Computed values

Q: What does r²SCAN+rVV10 give for Ga-doped rutile TiO2 with 2 Ga replacing Ti and 1 O vacancy per 12 formula units (lowest-energy config. found, stress = 0, s.g. Pmm2) (remark: not checked against measurements)?
A: The Ga effective coordination number is 5, the maximum Ga displacement from the ideal position is 0.22 Å and the maximum O displacement from the ideal position is 0.21 Å.

Q: What does r²SCAN+rVV10 on rescaled r²SCAN geometries give for an O(i) center in cubic tantalum (space group #229) (in 1 bar H2O + 1 bar H2, provided no compound precipitates) (remark: the same calculation in r2SCAN missed its lab check on heats of solution; beyond the dilute limit, so only a formal value)?
A: The log₁₀ ceq (dissolved O atoms per host atom, T = 100 °C) is 25.2, the log₁₀ ceq (dissolved O atoms per host atom, T = 400 °C) is 13.3 and the log₁₀ ceq (dissolved O atoms per host atom, T = 800 °C) is 7.9.

Task: estimate the r²SCAN+rVV10 result for Y in place of Al paired with O in place of N at the 180° domain wall on (10-10) in wurtzite AlN (the zigzag inversion boundary IDB*, charge +1, defect at (0.333, 0.667, 0) and (0.333, 0.667, -0.5) of the non-polar parent's cell, one defect per 93 Å² of wall).
Answer: d_min(O) in the preferred domain 1.91 Å and q_Bader(O) in the preferred domain -1.73 e

Q: What does HSE06 give for an O vacancy with added 2 H near the interface of amorphous SiO2 on amorphous InGaZnO4 (model 2) (1.8 Å into the amorphous SiO2 from interface 2) (remark: one site in one model; a metastable level; this method missed its lab check)?
A: The (+1/0) charge transition level above the a-InGaZnO4 VBM is 1.56 eV.

Q: What does LAK on r²SCAN geometries give for an O atom (bonded to 2 In, 1 Ga and 1 Zn; 3.61 Å from the defect) at interstitial H (charge -1; as H on metal; nearest metals In at 1.9 Å, In at 2.0 Å, Ga at 2.8 Å, Ga at 3.0 Å and In at 3.3 Å) in amorphous In-Ga-Zn oxide (In:Ga:Zn = 2:2:1) (remark: such values missed their lab check; a learned potential made the glass; usually not the lowest form at this charge)?
A: The ¹⁷O QCC (C_Q) is -1.74 MHz.

Q: What does transition-state theory on r²SCAN+rVV10 give for bis(cyclopentadienyl)ruthenium adsorbed on a full inhibitor layer of 3-hexyne (bound by hexyne → C6H9* + ½ H2; 2.7 per nm²), less one molecule per cell, on bare Cu(111) slab (1.48 nm² supercell) (remark: not checked against measurements; with estimated vibrations)?
A: The Arrhenius Ea for molecular desorption at 250 °C is 0.78 eV, the log10 of the prefactor of molecular desorption in s⁻¹ at 250 °C is 16.3, the 150 °C rate constant for desorption as the intact molecule, as log10(k/s⁻¹) is 6.9, the 250 °C rate constant for desorption as the intact molecule, as log10(k/s⁻¹) is 8.8 and the 350 °C rate constant for desorption as the intact molecule, as log10(k/s⁻¹) is 9.9.

Task: estimate the TASK on r²SCAN+rVV10 geometries result for a w-AlN(0001) capacitor (Ta(111) electrodes, shorted, V = 0) (single-domain film of 8 cation layers, sharp interfaces, bcc Ta electrodes strained to the film lattice) (remark: not checked against measurements; an electrode reconstructed).
Answer: out-of-plane electric field E_film (negative if opposed to the polarization P) 0.9 MV/cm

Task: estimate the transition-state theory on rev-vdW-DF2//r²SCAN+rVV10 result for the reaction (O)2Hf(NMe2)2* + H2O → (O)2Hf(NMe2)(OH)* + HNMe2 (co-reactant's ligand exchange; following O-H* + Hf(NMe2)4 → O-Hf(NMe2)3* + HNMe2 and then O-H* + O-Hf(NMe2)3* → (O)2Hf(NMe2)2* + HNMe2; the grafted Hf is bonded to four O of the surface) on hydroxylated monoclinic-phase HfO2 (-111), OH site density 2.3 per nm² terminal plus 2.3 per nm² bridging (1.31 nm² surface cell) (remark: r2SCAN+rVV10 missed its lab check on barriers; the barrier may be largely the molecule's release from another site; the products lie above the transition state).
Answer: log10 of the rate coefficient in s⁻¹ for crossing the barrier out of the adsorbed state at 100 °C 4.3, log10 of the rate coefficient in s⁻¹ for crossing the barrier out of the adsorbed state at 200 °C 6.1, log10 of the rate coefficient in s⁻¹ for crossing the barrier out of the adsorbed state at 300 °C 7.3 and log10 of the rate coefficient in s⁻¹ for crossing the barrier out of the adsorbed state at 400 °C 8.1

Q: What does LAK on r²SCAN geometries give for an In atom (bonded to 5 O; to 6 O without the defect; 2.48 Å from the defect) at an O vacancy holding two H (charge 0; as two H on metals; the missing O was bonded to 3 In and 1 Zn; nearest metals In at 2.0 Å, In at 2.5 Å, Zn at 2.5 Å, In at 2.7 Å and In at 2.8 Å) in amorphous In-Ga-Zn-O (In:Ga:Zn = 5:1:3) (remark: such values missed their lab check, which had only other elements; a learned potential made the glass; includes a lasting rearrangement of the glass)?
A: The nuclear quadrupole interaction constant C_Q(¹¹⁵In) is -106 MHz.

Q: What does r²SCAN give for an O atom (bonded to 1 Ga and 3 Zn; to 1 Ga and 2 Zn without the defect; 2.87 Å from the defect) at an O vacancy holding one H (charge +1; as H on metal; the missing O was bonded to 1 In, 2 Ga and 1 Zn; nearest metals Ga at 2.0 Å, Ga at 2.0 Å, Zn at 2.1 Å, In at 2.4 Å and Zn at 3.7 Å) in amorphous InGaZnO4 with a low mass density of 5.24 g cm⁻³ (remark: such values missed their lab check; a learned potential made the glass; the structure isn't a minimum in HSE06)?
A: The ¹⁷O QCC (C_Q) is -2.49 MHz and the quadrupolar asymmetry parameter ηQ is 0.35.

Task: estimate the optB88-vdW//rev-vdW-DF2 result for MoF6 on Si-terminated tetragonal MoSi2(112) with 9.7 preadsorbed F atoms per nm² (surface cell area 1.24 nm²) (remark: the same calculation in rev-vdW-DF2 missed its lab check on clean surfaces; the surface itself rearranges; the layer rearranges into a higher form than its reference, and a lower one may exist; an adsorbed state may be short-lived; may include a further rebuilding of the surface).
Answer: adsorption energy E_ads (negative = bound) -1.12 eV

Task: estimate the scalar-relativistic r²SCAN result for the copper–lutetium neutral-atom pair in isolation (lowest-lying state found, unrestricted orbitals).
Answer: ⟨S²⟩ value at R = 1.4 Å 2.17, ⟨S²⟩ value at R = 1.5 Å 2.15, ⟨S²⟩ value at R = 1.6 Å 2.01, ⟨S²⟩ value at R = 1.8 Å 2.02, ⟨S²⟩ value at R = 2 Å 0.00 and ⟨S²⟩ value at R = 2.2 Å 0.00

Task: estimate the rev-vdW-DF2 on r²SCAN+rVV10 geometries result for Zr single atom + V_S(top) in free-standing 1T-SnS2 monolayer (remark: not checked against measurements; may not be converged; the highest hop lies on one face, not in the crossing; a lower state that displaces an atom of the sheet isn't counted).
Answer: Eb for penetration through the sheet, from the most stable site 2.91 eV

Task: estimate the r²SCAN-D4//PBE0-D3(BJ) result for the gas-phase reaction CH3F → CHF + H2 (remark: not checked against measurements).
Answer: enthalpy of reaction at 298 K 388.3 kJ mol⁻¹

Q: What does transition-state theory on r²SCAN+rVV10 give for a single F atom adsorbed on Ag(111) (remark: this method missed its lab check on barriers; only a scale, as the barrier is under 3 kT)?
A: The single-path hopping rate in the most favourable direction at 250 °C is 1.9e+11 s⁻¹ and the single-path hopping rate in the most favourable direction at 400 °C is 3.7e+11 s⁻¹.

Task: estimate the ωB97M(2)//PBE0-D3(BJ) result for the gas-phase reaction Mg(OiPr)2 → MgH(OiPr) + Me2CO (remark: not checked against measurements).
Answer: enthalpy of reaction at 298 K 150.7 kJ mol⁻¹

Q: What does binary-encounter-Bethe (BEB) theory on Hartree-Fock orbitals with an ωB97M-V threshold give for gaseous TiO (name: titanium monoxide) (remark: not checked against measurements; Hartree-Fock's electronic state may differ from DFT's)?
A: The peak value of the total electron ionisation cross-section Q_ion is 5.77 Å² and the electron energy at the peak of the ionisation cross section is 68 eV.

Q: What does HSE06-D3(BJ)//r²SCAN+rVV10 give for the reaction O-ZnEt* + O3 → O-Zn(CH2CH2-OOOH)* (oxidant's insertion; following O-H* + ZnEt2 → O-ZnEt* + C2H6; the grafted Zn is bonded to one O and one OH of the surface) on hydroxylated ZnO (wurtzite) (0001), 5.6 bridging OH/nm^2 (1.08 nm² surface cell) (remark: not checked against measurements; a higher saddle may lie on the way; a spin crossing wasn't calculated; an electron probably moves on adsorption; its electronic state is in doubt; one determinant describes ozone poorly; the polar slab has an unscreened field; the surface has already gained unpaired spins)?
A: The activation barrier from the adsorbed state is 0.79 eV.

Q: What does r²SCAN give for germanium diffusion via vacancies in tetragonal dititanium nitride (space group #136) (substituting for Ti, as a complex with a vacant Ti site)?
A: The local magnetic moment on Ge in the transition state is 0.0 Bohr magnetons, the relaxation volume ΔV_rel at the transition state is 0.8 Å3, the shortest Ge–N separation in the transition-state geometry is 2.02 Å and the shortest Ge–Ti separation in the transition-state geometry is 2.58 Å.

Q: What does r²SCAN give for the H(i)–Li(Ga) pair in gallium nitride (total magnetic moment 1 μB for q = 0 and 0 μB for q = -1)?
A: The offset ΔQ of the potential energy curve minima for charge states 0 and -1 is 0.68 amu^½ Å and the largest atomic displacement between the 0 and -1 charge states is 0.06 Å.

Task: estimate the CCSD(T)//PBE0-D3(BJ) result for the gas-phase reaction Se(NEt2)2 + H2O → Se(NEt2)(OH) + HNEt2 (remark: not checked against measurements).
Answer: enthalpy of reaction at 298 K 28.9 kJ mol⁻¹

Task: estimate the rev-vdW-DF2 result for CH3C(C)CH3 adsorbed on the Ir (111) facet.
Answer: minimum bond length from adsorbed-species carbon to surface iridium 2.00 Å and d_max(C-C) within the adsorbate 1.51 Å

Task: estimate the scalar-relativistic r²SCAN result for the sodium–mercury neutral-atom pair in isolation (minimum-energy electronic state among those found).
Answer: excitation energy from the lowest to the next electron configuration found at 1.5 Å 0.15 eV, excitation energy from the lowest to the next electron configuration found at 1.6 Å 0.21 eV, excitation energy from the lowest to the next electron configuration found at 1.8 Å 0.34 eV, excitation energy from the lowest to the next electron configuration found at 2 Å 0.48 eV, excitation energy from the lowest to the next electron configuration found at 2.2 Å 0.65 eV and excitation energy from the lowest to the next electron configuration found at 2.4 Å 0.81 eV

Q: What does r²SCAN give for slip by 1/2[1-10] on (110) in AlSb (space group F-43m) (remark: not checked against measurements)?
A: The unstable stacking-fault energy, also relaxed sideways is 1184 mJ/m² and the position of the unstable stacking fault as a fraction of the slip vector (normal and lateral relaxation) is 0.5.

Task: estimate the r²SCAN+rVV10 result for ZrO2:Al,Sc (P21/c monoclinic), Al on 6.25% and Sc on 6.25% of cation sites, compensating vacancies on 3.12% of O sites (zero pressure, one Zr28Al2Sc2O62 SQS) (remark: not checked against measurements).
Answer: arithmetic mean of the Voigt and Reuss bulk moduli 177 GPa and GH 86 GPa

Q: What does HSE06 give for tetragonal ZrNi2Si2 (space group #139) (remark: not checked against measurements)?
A: The AFS (sum of spin-up and spin-down) is 31.3 Å⁻², the ⟨vF⟩ is 7.46 ×10⁵ m/s and the density of states at the Fermi level is 0.366 states/(eV atom).

Task: estimate the optB88-vdW//r²SCAN+rVV10 result for the reaction O-H* + MoOCl4 → O-MoCl4(OH)* on SiC (4H polytype, (0001) surface, one OH bound to each top Si) (0.98 nm² supercell) (remark: r2SCAN+rVV10 missed its lab check on barriers; a lower path may exist; on the hexagonally stacked one of this polytype's two terraces).
Answer: energy of the transition state with respect to the separated reactants 0.65 eV

Task: estimate the rev-vdW-DF2 result for CHOH(a) → COH(a) + H(a) on the Mo(321) facet.
Answer: length of the breaking C-H bond in the transition state 1.41 Å, magnitude of the TS imaginary frequency with the slab atoms held fixed 570 1/cm, net Bader charge on the adsorbate in the activated complex -1.01 e and zero-point energy contribution to the forward activation barrier -0.14 eV

Task: estimate the HSE06 (partly with r²SCAN force constants) + T-matrix and Boltzmann transport result for a Cl(O) center in bromellite (beryllium oxide) (direction-averaged, q = +1, n_def = 1e20 cm⁻³, carrier-phonon scattering not included) (remark: the same calculation in r2SCAN missed its lab check on dopants that give free carriers; the defect's scattering is probably a little low).
Answer: lattice thermal conductivity at 300 K with defect scattering from force-constant changes only 257 W m-1 K-1

Q: What does r²SCAN+rVV10 give for anatase TiO2 ((100) film at +2% biaxial strain, space group Imma) (remark: not checked against measurements)?
A: The avg. bond distance for Ti is 1.954 Å, the shortest bond distance involving titanium is 1.913 Å, the Ti effective coordination number is 5.9, the maximum Ti displacement from the ideal position is 0.04 Å and the maximum O displacement from the ideal position is 0.03 Å.

Task: estimate the harmonic transition-state theory on rev-vdW-DF2 result for the reaction Ta(NH3)F4* → Ta(NH2)(HF)F3* on N-terminated ε-TaN(10-11) (remark: this method missed its lab check on barriers; only an estimate, as no saddle converged).
Answer: log10(kf/s⁻¹) at 200 °C -9.3, log10(kf/s⁻¹) at 300 °C -5.2, log10(kf/s⁻¹) at 400 °C -2.3 and lg(k_rev/s⁻¹) at 300 °C 2.1

Q: What does ωB97M-V/C-PCM//B3LYP-D4 with no outer waters give for the aqueous equilibrium [Bi(H2O)8]³⁺ + C6H5N3 ⇌ [Bi(C6H5N3)(H2O)8]³⁺ (ligand, in any protonation state: benzotriazole) (remark: the same calculation in ωB97M-V/SMD missed its lab check)?
A: The log K for binding at 25 °C is 1.3.